r2SCAN+D3(BJ) predicts that selenium substituting for oxygen (Se_O) (next to 2 Ca and 2 Sn) in calcium stannate (space group Pnma) (site fraction 1/24) has a substitutional energy of 5.1 eV.
DFT-r2SCAN gives tin substituting for molybdenum (Sn_Mo) in rocksaline MgMoN2 (site fraction 1/8) a substitutional energy of 6.3 eV.
DFT-PBEsol predicts that silver substituting for ruthenium (Ag_Ru) in La2RuCo3 (space group P63/mmc) (site fraction 1/6) has a substitutional energy of 0.5 eV.
DFT-r2SCAN gives cadmium substituting for gallium (Cd_Ga) in LaRu2Ga2B (space group P4/mmm) (site fraction 1/8) a substitutional energy of 1.3 eV.
DFT (LDA) predicts that phosphorus substituting for oxygen (P_O) in AgNCO (space group P21/m) (site fraction 1/8) (remark: doubtful: it includes the strain energy of another functional's geometry) has a substitutional energy of 1.6 eV.
r2SCAN+D3(BJ) gives Ge substituting for Ga (site 2 of 2) in Ga2AlB2As5 (space group R3m) (1 in 6) (remark: doubtful: it includes the strain energy of another functional's geometry) a substitutional energy of 1.6 eV.
DFT (LDA) gives Bi substituting for Si (site 2 of 2) in CaSi3 (space group I4/mmm) (1 in 48) (remark: doubtful: it includes the strain energy of another functional's geometry) a substitutional energy of 0.9 eV.
r2SCAN+D3(BJ) gives P substituting for Se in WMoS3Se (space group P-3m1) (1 in 6) a substitutional energy of 1.3 eV.
DFT-r2SCAN predicts that lead substituting for niobium (Pb_Nb) in Ta2NbN3 (space group P-6) (site fraction 1/6) has a substitutional energy of 8.1 eV.
DFT (LDA) predicts that tin substituting for antimony (Sn_Sb) in YCd2SbO6 (space group R3) (site fraction 1/4) (remark: doubtful: it includes the strain energy of another functional's geometry) has a substitutional energy of 1.1 eV.
r2SCAN-L predicts that Nb substituting for Rh in VRh (space group P4/mmm) (1 in 16) (remark: doubtful: it includes the strain energy of another functional's geometry) has a substitutional energy of 1.1 eV.
SOGGA predicts that zirconium substituting for magnesium (Zr_Mg) in chalcopyrite magnesium silicon phosphide (site fraction 1/10) has a substitutional energy of 1.3 eV.
DFT-HSE06 gives gallium substituting for tin (Ga_Sn) in Pb8Sn2S5Se5 (space group P-1) (site fraction 1/4) (remark: doubtful: it includes the strain energy of another functional's geometry) a substitutional energy of 0.6 eV.
DFT (LDA) gives germanium substituting for gallium (Ge_Ga) in gallium(II) sulfide (space group R-3m) (site fraction 1/14) (remark: doubtful: it includes the strain energy of another functional's geometry) a substitutional energy of 2.0 eV.
SevenNet-0+D3(BJ) (machine-learned potential) predicts that phosphorus substituting for sulfur (P_S) in MoSCl3 (space group P-1) (site fraction 1/8) has a substitutional energy of 0.7 eV.
DFT-r2SCAN gives europium substituting for strontium (Eu_Sr) (next to 12 Al, 1 Ca and 3 Sr) in ordered Sr0.75Ca0.25Al2 (space group Cm) (site fraction 1/9) (remark: doubtful: it includes the strain energy of another functional's geometry) a substitutional energy of -0.5 eV.
r2SCAN-L gives lead substituting for gallium (Pb_Ga) in LaPd4Ga (space group Cmmm) (site fraction 1/6) (remark: doubtful: it includes the strain energy of another functional's geometry) a substitutional energy of 1.3 eV.
OFR2 gives Si substituting for Ge (4-fold site) in Sr2Pt4AlGe3 (space group P-4m2) (1 in 12) (remark: doubtful: it includes the strain energy of another functional's geometry) a substitutional energy of -0.3 eV.
DFT-PBEsol predicts that P substituting for O in Sc3InO (space group R-3m) (1 in 7) has a substitutional energy of 4.2 eV.
DFT-r2SCAN predicts that sulfur substituting for boron (S_B) (site 2 of 2) in rhombohedral molybdenum diboride (site fraction 1/16) has a substitutional energy of 6.0 eV.
DFT-r2SCAN gives Ca substituting for Ba in BaHOI (space group Pnma) (1 in 8) a substitutional energy of 0.4 eV.
MACE-MPA-0 (machine-learned potential) gives gallium substituting for zinc (Ga_Zn) (site 3 of 3) in ordered Mg0.25Zn0.75Cu (space group P4/mmm) (site fraction 1/12) a substitutional energy of -0.1 eV.
DFT-HSE06 gives copper substituting for magnesium (Cu_Mg) in Mg2Ga5 (space group I4/mmm) (site fraction 1/12) (remark: doubtful: it includes the strain energy of another functional's geometry) a substitutional energy of 0.8 eV.
DFT-HSE06 predicts that Sb substituting for Ta (12-fold site) in Ta3B2 (space group P4/mbm) (1 in 18) has a substitutional energy of 3.2 eV.
DFT-HSE06 gives Sb substituting for As (site 2 of 2) in Ba2GeAs2 (space group P21/c) (1 in 16) (remark: doubtful: it includes the strain energy of another functional's geometry) a substitutional energy of 0.4 eV.
DFT-PBEsol gives Eu substituting for Ba in Ba4As (space group I4/m) (1 in 20) a substitutional energy of 0.1 eV.
DFT-HSE06 predicts that germanium substituting for gallium (Ge_Ga) (site 1 of 2) in Sc3GaO6 (space group R-3) (site fraction 1/4) (remark: doubtful: it includes the strain energy of another functional's geometry) has a substitutional energy of 3.4 eV.
DFT-PBEsol predicts that indium substituting for germanium (In_Ge) (site 2 of 3) in La2Pd3ZnGe4 (space group C222) (site fraction 1/12) has a substitutional energy of 0.5 eV.
DFT-r2SCAN gives gallium substituting for indium (Ga_In) in Ti2InN MAX phase (site fraction 1/8) a substitutional energy of -0.3 eV.
PET-MAD-S 1.6 (machine-learned potential) predicts that palladium substituting for iridium (Pd_Ir) in Sr2Ca6Ir (space group Fm-3m) (site fraction 1/4) has a substitutional energy of -0.2 eV.
DFT (LDA) predicts that chlorine substituting for selenium (Cl_Se) (3-fold site) in Bi10Se3 (space group R-3m) (site fraction 1/12) (remark: doubtful: it includes the strain energy of another functional's geometry) has a substitutional energy of -0.5 eV.
DFT (LDA) gives lead substituting for copper (Pb_Cu) in stannite-type CZTS (site fraction 1/10) (remark: doubtful: it includes the strain energy of another functional's geometry) a substitutional energy of 1.7 eV.